First-principles data

Calculations on the PtGeS(010) surface (Pca2_1) with r2SCAN+rVV10 yield a surface energy σ of 1.0 J m⁻². Calculations on OI-TiO2 (Pbca) with HSE06 yield a computed band gap of 3.8 eV. Experimentally, it has a band gap of 3.0 eV (brookite).